First-principles data

r2SCAN meta-GGA run on monoclinic TlFeSe2 (space group C2/m, no. 12) finished: net moment per magnetic atom with spins free to turn = 0.00 μB